Simulation summary

crystal  space group  method  compression modulus [GPa]
Th2GeSi  Cm  DFT (r2SCAN)  93
HoSeF  #62  r2SCAN+rVV10  86